crystal; case; theory; shortest bond from adsorbate O to surface B [Å]; largest change in O-H bond length on adsorption [Å]
OH on an unsupported h-BN monolayer; coverage 0.74 × 10¹⁴ cm⁻², molecular state; r²SCAN+rVV10; 1.53; -0.007